| Formula | Space group | Theory | ε_2 at 3 eV excluding the intraband (Drude) term | ε_2 at 5 eV excluding the intraband (Drude) term |
|---|---|---|---|---|
| Sc₆RuSn₂ | P6̄2m, No. 189 | r2SCAN meta-GGA | 14 | 8.0 |